Computed values

When CoNiAl (space group I4mm) is calculated with revTPSS, the volume is 11.2 Å^3/atom.